DFT results

In₄HfSc₃ (Pmma)
functional: DFT (r2SCAN)
mean Bader atomic volume of scandium: 13.7 Å³
mean Bader atomic volume of hafnium: 20.9 Å³
mean Bader atomic volume of indium: 28.7 Å³

Ag₆S₂F (C2/m)
functional: DFT (r2SCAN)
mean Bader atomic volume of silver: 17.1 Å³
mean Bader atomic volume of sulfur: 19.6 Å³
mean Bader atomic volume of fluorine: 11.8 Å³

In₂Pd₂Zr (Pmmn)
functional: DFT (r2SCAN)
mean Bader atomic volume of zirconium: 15.1 Å³
mean Bader atomic volume of palladium: 21.7 Å³
mean Bader atomic volume of indium: 21.3 Å³

Al₂Nb₂Ta (P4/mbm)
functional: DFT (r2SCAN)
mean Bader atomic volume of tantalum: 20.0 Å³
mean Bader atomic volume of niobium: 18.0 Å³
mean Bader atomic volume of aluminum: 13.5 Å³

Y5Si2Te2 (Cmce)
functional: r2SCAN+rVV10
mean Bader atomic volume of yttrium: 17.4 Å³
mean Bader atomic volume of silicon: 31.3 Å³
mean Bader atomic volume of tellurium: 40.2 Å³

RaTi(AsO4)2 (C2/m)
functional: DFT (r2SCAN)
mean Bader atomic volume of radium: 29.2 Å³
mean Bader atomic volume of titanium: 6.8 Å³
mean Bader atomic volume of arsenic: 7.9 Å³
mean Bader atomic volume of oxygen: 16.1 Å³

ZnNiYSi₂ (I4̄m2)
functional: DFT (r2SCAN)
mean Bader atomic volume of yttrium: 14.8 Å³
mean Bader atomic volume of nickel: 14.6 Å³
mean Bader atomic volume of zinc: 13.4 Å³
mean Bader atomic volume of silicon: 17.7 Å³

NiPm₆Si₂S₁₄ (P3)
functional: DFT (r2SCAN)
mean Bader atomic volume of promethium: 18.0 Å³
mean Bader atomic volume of nickel: 11.1 Å³
mean Bader atomic volume of silicon: 5.3 Å³
mean Bader atomic volume of sulfur: 26.6 Å³

La2NiPt3Ga4 (P-4m2)
functional: DFT (r2SCAN)
mean Bader atomic volume of lanthanum: 21.2 Å³
mean Bader atomic volume of nickel: 15.9 Å³
mean Bader atomic volume of platinum: 24.8 Å³
mean Bader atomic volume of gallium: 14.6 Å³

Li₂Ge₃I₈ (C2/m)
functional: r2SCAN+rVV10
mean Bader atomic volume of lithium: 4.2 Å³
mean Bader atomic volume of germanium: 19.2 Å³
mean Bader atomic volume of iodine: 45.5 Å³

K3Cd2SbO6 (C2/m)
functional: DFT (r2SCAN)
mean Bader atomic volume of potassium: 17.5 Å³
mean Bader atomic volume of cadmium: 15.1 Å³
mean Bader atomic volume of antimony: 9.5 Å³
mean Bader atomic volume of oxygen: 14.0 Å³

AlHf₄Ge (P4/mcc)
functional: DFT (r2SCAN)
mean Bader atomic volume of hafnium: 18.9 Å³
mean Bader atomic volume of aluminum: 20.9 Å³
mean Bader atomic volume of germanium: 21.8 Å³

Bi₅Rh₃Ba₂ (Ibam)
functional: r2SCAN+rVV10
mean Bader atomic volume of barium: 26.8 Å³
mean Bader atomic volume of rhodium: 23.3 Å³
mean Bader atomic volume of bismuth: 28.7 Å³

LaOs2B2 (Fddd)
functional: DFT (r2SCAN)
mean Bader atomic volume of lanthanum: 20.2 Å³
mean Bader atomic volume of osmium: 19.2 Å³
mean Bader atomic volume of boron: 9.2 Å³

InSrBa (I4mm)
functional: DFT (r2SCAN)
mean Bader atomic volume of barium: 40.8 Å³
mean Bader atomic volume of strontium: 33.0 Å³
mean Bader atomic volume of indium: 59.5 Å³

chalcopyrite Ga2AsP (I-42d)
functional: DFT (r2SCAN)
mean Bader atomic volume of gallium: 15.7 Å³
mean Bader atomic volume of arsenic: 28.2 Å³
mean Bader atomic volume of phosphorus: 26.2 Å³

RhNiCaP₂ (I4̄m2)
functional: DFT (r2SCAN)
mean Bader atomic volume of calcium: 12.0 Å³
mean Bader atomic volume of nickel: 12.1 Å³
mean Bader atomic volume of rhodium: 16.9 Å³
mean Bader atomic volume of phosphorus: 16.8 Å³

TlCaH (P4/nmm)
functional: DFT (r2SCAN)
mean Bader atomic volume of calcium: 14.5 Å³
mean Bader atomic volume of thallium: 35.2 Å³
mean Bader atomic volume of hydrogen: 11.6 Å³

CsInO2 (Pna21)
functional: DFT (r2SCAN)
mean Bader atomic volume of cesium: 33.6 Å³
mean Bader atomic volume of indium: 15.6 Å³
mean Bader atomic volume of oxygen: 18.2 Å³

YNi2Sn (P63/mmc)
functional: DFT (r2SCAN)
mean Bader atomic volume of yttrium: 14.9 Å³
mean Bader atomic volume of nickel: 16.7 Å³
mean Bader atomic volume of tin: 22.1 Å³

Al₂AuCu₅ (Pbam)
functional: DFT (r2SCAN)
mean Bader atomic volume of copper: 13.4 Å³
mean Bader atomic volume of gold: 21.7 Å³
mean Bader atomic volume of aluminum: 7.4 Å³

AgCo₆La₁₂ (Im3̄)
functional: DFT (r2SCAN)
mean Bader atomic volume of lanthanum: 28.6 Å³
mean Bader atomic volume of cobalt: 22.3 Å³
mean Bader atomic volume of silver: 41.2 Å³

C16H13BrFN3O2S (P-1)
functional: r2SCAN+rVV10
mean Bader atomic volume of carbon: 9.7 Å³
mean Bader atomic volume of hydrogen: 6.4 Å³
mean Bader atomic volume of oxygen: 18.8 Å³
mean Bader atomic volume of nitrogen: 13.4 Å³
mean Bader atomic volume of sulfur: 5.6 Å³
mean Bader atomic volume of bromine: 38.1 Å³

C₁₈H₄F₁₀O₆ (Aea2)
functional: r2SCAN+rVV10
mean Bader atomic volume of carbon: 8.0 Å³
mean Bader atomic volume of hydrogen: 5.1 Å³
mean Bader atomic volume of oxygen: 15.2 Å³
mean Bader atomic volume of fluorine: 15.6 Å³